Simulation summary

Task: estimate the HSE06+D3 result for B2 TiNi [Pm-3m, cubic].
Answer: spin moment of Ti 0.69 μB and spin moment of Ni 1.17 μB

Q: What does optB86b-vdW give for TiOBr [Pmmn, orthorhombic]?
A: The spin moment of Ti is 0.00 μB.

Task: estimate the vdW-DF2 result for spinel LiTi2O4 [Fd-3m].
Answer: spin moment of Ti 0.00 μB

Task: estimate the HSE06 result for gamma-TiAl [P4/mmm].
Answer: spin moment of Ti 1.02 μB